{"formula": "amorphous In-Zn oxide (In:Zn = 5:1)", "case": "Zn atom (bonded to 5 O; 3.68 Å from the defect) at an O vacancy holding one H (charge +1; as H on metal; the missing O was bonded to 3 In; nearest metals In at 2.0 Å, In at 2.0 Å, In at 2.2 Å, Zn at 3.3 Å and In at 3.6 Å)", "xc": "r2SCAN", "remark": "not checked against measurements; a learned potential made the glass; without the cell's charged background, about 0.2 eV higher per unit of positive charge; with the core hole its sign may differ", "ΔEB(Zn 1s, initial state) with respect to the pristine-film Zn average [eV]": -0.20, "initial-state Zn 1s core-level binding energy shift relative to the same atom in the defect-free structure [eV]": 0.03}
{"formula": "amorphous In-Zn-O with In:Zn = 1:2", "case": "Zn atom (bonded to 4 O; 2.97 Å from the defect) at interstitial H (charge +1; as a hydroxyl; nearest metals Zn at 2.4 Å, Zn at 2.5 Å, In at 2.7 Å, In at 2.7 Å and Zn at 3.0 Å)", "xc": "r2SCAN", "remark": "not checked against measurements; a learned potential made the glass; without the cell's charged background, about 0.2 eV higher per unit of positive charge; with the core hole its sign may differ", "ΔEB(Zn 1s, initial state) with respect to the pristine-film Zn average [eV]": 0.19, "initial-state Zn 1s core-level binding energy shift relative to the same atom in the defect-free structure [eV]": -0.10}
{"formula": "amorphous InGaZnO4", "case": "Zn atom (bonded to 4 O; 3.31 Å from the defect) at an O vacancy with one H 4.0 Å away (charge -1; as H on metal; the missing O was bonded to 1 In, 1 Ga and 1 Zn; the metals nearest to the vacant site are Ga at 1.4 Å, In at 1.7 Å, Zn at 2.2 Å, Zn at 3.3 Å and In at 3.5 Å)", "xc": "r2SCAN", "remark": "not checked against measurements; a learned potential made the glass; metals trap two of the electrons, and in HSE06 such forms are almost never as stable as charge +1; without the cell's charged background, about 0.2 eV higher per unit of positive charge; with the core hole its sign may differ", "ΔEB(Zn 1s, initial state) with respect to the pristine-film Zn average [eV]": 0.35, "initial-state Zn 1s core-level binding energy shift relative to the same atom in the defect-free structure [eV]": 0.27}
{"formula": "amorphous In-Zn oxide (In:Zn = 1:3)", "case": "Zn atom (bonded to 4 O; 2.87 Å from the defect) at interstitial H (charge +1; as a hydroxyl; nearest metals Zn at 2.2 Å, Zn at 2.5 Å, In at 2.7 Å, In at 2.8 Å and Zn at 2.8 Å)", "xc": "r2SCAN", "remark": "not checked against measurements; a learned potential made the glass; without the cell's charged background, about 0.2 eV higher per unit of positive charge; with the core hole its sign may differ", "ΔEB(Zn 1s, initial state) with respect to the pristine-film Zn average [eV]": -0.09, "initial-state Zn 1s core-level binding energy shift relative to the same atom in the defect-free structure [eV]": 0.01}
{"formula": "amorphous Ga-Zn oxide (Ga:Zn = 1:1)", "case": "Zn atom (bonded to 4 O; 2.40 Å from the defect) at an O vacancy holding two H (charge +2; as one H on metal and a hydroxyl; the missing O was bonded to 2 Ga and 1 Zn; nearest metals Ga at 1.7 Å, Ga at 1.9 Å, Zn at 2.3 Å, Zn at 2.7 Å and Ga at 3.4 Å)", "xc": "r2SCAN", "remark": "not checked against measurements; a learned potential made the glass; without the cell's charged background, about 0.2 eV higher per unit of positive charge; with the core hole its sign may differ", "ΔEB(Zn 1s, initial state) with respect to the pristine-film Zn average [eV]": 0.64, "initial-state Zn 1s core-level binding energy shift relative to the same atom in the defect-free structure [eV]": 0.21}
{"formula": "amorphous Ga-Zn oxide (Ga:Zn = 2:1)", "case": "Zn atom (bonded to 4 O and 1 H; to 5 O without the defect; 1.92 Å from the defect) at an O vacancy holding one H (charge +1; as H on metal; the missing O was bonded to 2 Ga and 1 Zn; nearest metals Ga at 1.7 Å, Zn at 2.0 Å, Ga at 2.5 Å, Zn at 2.9 Å and Ga at 3.1 Å)", "xc": "r2SCAN", "remark": "not checked against measurements; a learned potential made the glass; includes a lasting rearrangement of the glass; without the cell's charged background, about 0.2 eV higher per unit of positive charge; with the core hole its sign may differ", "ΔEB(Zn 1s, initial state) with respect to the pristine-film Zn average [eV]": 0.54, "initial-state Zn 1s core-level binding energy shift relative to the same atom in the defect-free structure [eV]": 0.35}
{"formula": "amorphous Ga-Zn-O with Ga:Zn = 1:2", "case": "Zn atom (neighbours O at 1.88, 1.92, 1.99 and 2.04 Å; nearest metal Zn at 2.94 Å; 2.89 Å from the defect) at an O vacancy (charge +2; the missing O was bonded to 1 Ga and 3 Zn; nearest metals Zn at 2.5 Å, Zn at 2.7 Å, Zn at 2.8 Å, Zn at 2.9 Å and Ga at 3.0 Å)", "xc": "r2SCAN", "remark": "not checked against measurements; a learned potential made the glass; includes a lasting rearrangement of the glass; without the cell's charged background, about 0.2 eV higher per unit of positive charge; with the core hole its sign may differ", "ΔEB(Zn 1s, initial state) with respect to the pristine-film Zn average [eV]": -0.95, "initial-state Zn 1s core-level binding energy shift relative to the same atom in the defect-free structure [eV]": -0.59}
{"formula": "amorphous In-Zn oxide (In:Zn = 1:5)", "case": "Zn atom (neighbours O at 1.93, 1.96, 2.02 and 2.09 Å; nearest metal Zn at 2.74 Å), defect-free, quenched sample 4", "xc": "r2SCAN", "remark": "not checked against measurements; a learned potential made the glass", "ΔEB(Zn 1s, initial state) with respect to the pristine-film Zn average [eV]": -0.12}
{"formula": "amorphous In-Ga-Zn-O (In:Ga:Zn = 5:1:3)", "case": "Zn atom (bonded to 4 O; 3.93 Å from the defect) at an O vacancy holding one H (charge -1; as H on metal; the missing O was bonded to 2 In and 2 Zn; nearest metals In at 1.6 Å, In at 2.0 Å, Zn at 2.1 Å, Zn at 3.2 Å and Zn at 3.5 Å)", "xc": "r2SCAN", "remark": "not checked against measurements; a learned potential made the glass; metals trap two of the electrons, and in HSE06 such forms are almost never as stable as charge +1; without the cell's charged background, about 0.2 eV higher per unit of positive charge; with the core hole its sign may differ", "ΔEB(Zn 1s, initial state) with respect to the pristine-film Zn average [eV]": 0.16, "initial-state Zn 1s core-level binding energy shift relative to the same atom in the defect-free structure [eV]": -0.05}
{"formula": "amorphous In-Ga-Zn-O (In:Ga:Zn = 2:1:1)", "case": "Zn atom (bonded to 4 O; to 5 O without the defect; 3.56 Å from the defect) at an O vacancy holding one H (charge -1; as H on metal; the missing O was bonded to 2 In and 1 Ga; nearest metals In at 2.0 Å, In at 2.1 Å, Ga at 2.1 Å, Zn at 2.7 Å and Zn at 3.2 Å)", "xc": "r2SCAN", "remark": "not checked against measurements; a learned potential made the glass; it may ionize in a larger cell; metals trap two of the electrons, and in HSE06 such forms are almost never as stable as charge +1; without the cell's charged background, about 0.2 eV higher per unit of positive charge; with the core hole its sign may differ", "ΔEB(Zn 1s, initial state) with respect to the pristine-film Zn average [eV]": 0.03, "initial-state Zn 1s core-level binding energy shift relative to the same atom in the defect-free structure [eV]": 0.07}
{"formula": "amorphous In-Ga-Zn-O (In:Ga:Zn = 3:1:1)", "case": "Zn atom (bonded to 4 O; 2.86 Å from the defect) at interstitial H (charge -1; as H on metal; nearest metals In at 1.9 Å, In at 2.2 Å, Ga at 2.8 Å, Zn at 2.9 Å and In at 2.9 Å)", "xc": "r2SCAN", "remark": "not checked against measurements; a learned potential made the glass; usually not the lowest form at this charge; without the cell's charged background, about 0.2 eV higher per unit of positive charge; with the core hole its sign may differ", "ΔEB(Zn 1s, initial state) with respect to the pristine-film Zn average [eV]": 0.00, "initial-state Zn 1s core-level binding energy shift relative to the same atom in the defect-free structure [eV]": -0.16}
{"formula": "amorphous In-Ga-Zn oxide (In:Ga:Zn = 4:1:1)", "case": "Zn atom (bonded to 5 O; to 4 O without the defect; 3.96 Å from the defect) at an O vacancy (charge +2; the missing O was bonded to 3 In; nearest metals In at 2.3 Å, In at 2.5 Å, In at 2.8 Å, In at 3.0 Å and In at 3.1 Å)", "xc": "r2SCAN", "remark": "not checked against measurements; a learned potential made the glass; without the cell's charged background, about 0.2 eV higher per unit of positive charge; with the core hole its sign may differ", "ΔEB(Zn 1s, initial state) with respect to the pristine-film Zn average [eV]": 0.04, "initial-state Zn 1s core-level binding energy shift relative to the same atom in the defect-free structure [eV]": -0.02}
{"formula": "amorphous In-Zn-O with In:Zn = 1:1", "case": "Zn atom (bonded to 4 O; 3.99 Å from the defect) at interstitial H (charge -1; as a hydroxyl; nearest metals Zn at 2.4 Å, Zn at 2.5 Å, Zn at 2.6 Å, Zn at 2.8 Å and In at 3.3 Å)", "xc": "r2SCAN", "remark": "not checked against measurements; a learned potential made the glass; it may ionize in a larger cell; metals trap two of the electrons, and in HSE06 such forms are almost never as stable as charge +1; without the cell's charged background, about 0.2 eV higher per unit of positive charge; with the core hole its sign may differ", "ΔEB(Zn 1s, initial state) with respect to the pristine-film Zn average [eV]": 0.30, "initial-state Zn 1s core-level binding energy shift relative to the same atom in the defect-free structure [eV]": 0.12}
{"formula": "amorphous In-Ga-Zn-O (In:Ga:Zn = 2:1:3)", "case": "Zn atom (bonded to 4 O; 3.33 Å from the defect) at an O vacancy with one H 3.7 Å away (charge +1; as H on metal; the missing O was bonded to 3 In and 2 Zn; the metals nearest to the vacant site are Zn at 2.2 Å, In at 2.2 Å, In at 2.3 Å, In at 2.5 Å and Zn at 2.5 Å)", "xc": "r2SCAN", "remark": "not checked against measurements; a learned potential made the glass; without the cell's charged background, about 0.2 eV higher per unit of positive charge; with the core hole its sign may differ", "ΔEB(Zn 1s, initial state) with respect to the pristine-film Zn average [eV]": -0.30, "initial-state Zn 1s core-level binding energy shift relative to the same atom in the defect-free structure [eV]": 0.02}
{"formula": "amorphous In-Ga-Zn oxide (In:Ga:Zn = 5:1:6)", "case": "Zn atom (bonded to 4 O; 2.53 Å from the defect) at interstitial H (charge -1; as H on metal; nearest metals Zn at 1.7 Å, Zn at 1.9 Å, In at 2.3 Å, Zn at 2.5 Å and Zn at 3.1 Å)", "xc": "r2SCAN", "remark": "not checked against measurements; a learned potential made the glass; usually not the lowest form at this charge; includes a lasting rearrangement of the glass; without the cell's charged background, about 0.2 eV higher per unit of positive charge; with the core hole its sign may differ", "ΔEB(Zn 1s, initial state) with respect to the pristine-film Zn average [eV]": 0.23, "initial-state Zn 1s core-level binding energy shift relative to the same atom in the defect-free structure [eV]": 0.08}
{"formula": "amorphous In-Ga-Zn-O (In:Ga:Zn = 1:4:1)", "case": "Zn atom (bonded to 4 O; 2.76 Å from the defect) at an O vacancy holding two H (charge +2; as one H on metal and a hydroxyl; the missing O was bonded to 1 In, 1 Ga and 1 Zn; nearest metals Ga at 2.1 Å, Zn at 2.2 Å, In at 2.7 Å, Ga at 2.8 Å and Zn at 3.1 Å)", "xc": "r2SCAN", "remark": "not checked against measurements; a learned potential made the glass; without the cell's charged background, about 0.2 eV higher per unit of positive charge; with the core hole its sign may differ", "ΔEB(Zn 1s, initial state) with respect to the pristine-film Zn average [eV]": -0.04, "initial-state Zn 1s core-level binding energy shift relative to the same atom in the defect-free structure [eV]": 0.48}